## ZnScCrS4 (space group Imma)
r2SCAN results
electron effective mass: 0.51 m₀

## BaLaGa3O7 (space group Cmm2)
r2SCAN results
electron effective mass: 0.40 m₀

## K2CuAsBr6 (space group Fm-3m)
r2SCAN+rVV10 results
electron effective mass: 0.26 m₀

## C24H26Cl14N4Si (space group C2/m)
r2SCAN+rVV10 results
electron effective mass: 17.00 m₀

## CsBePuSe3 (space group P21/m)
r2SCAN+rVV10 results
electron effective mass: 21.00 m₀

## graftonite-type manganese(II) phosphate (space group P2_1/c)
r2SCAN+U results
electron effective mass: 0.48 m₀

## Fe2GaO4 (space group C2/c)
r2SCAN+U results
electron effective mass: 10.00 m₀

## RbDy2CuSeS3 (space group Cmcm)
r2SCAN results
electron effective mass: 0.68 m₀

## Sr2Sn(Se4)(OH)6·6H2O (space group P-1)
r2SCAN+rVV10 results
electron effective mass: 0.50 m₀

## Cs2RbRuO4 (space group C2)
r2SCAN results
electron effective mass: 6.10 m₀

## NaInSnF6 (space group P4_2nm)
r2SCAN results
electron effective mass: 1.50 m₀

## C2H12CuN8O8 (space group C2/c)
r2SCAN+rVV10 results
electron effective mass: 8.10 m₀